- amorphous GeSe2, reaction Se-Se + CH3OH → Se-OCH3 + H-Se of one molecule with one Se-Se bond, at one 2.35 Å bond picked as typical, with the attacked Se bonded to 1 Se and 1 Ge, and the leaving Se to 1 Se and 1 Ge at an angle of 97° to the bond, at the transition state: r2SCAN+rVV10 (remark: a learned potential made the glass) QTAIM charge of the attacked Se center 0.17 e, atoms-in-molecules (AIM) net charge of the leaving selenium -0.51 e, Bader charge of the oxygen from the molecule -1.06 e, Bader charge on the transferred H atom 0.44 e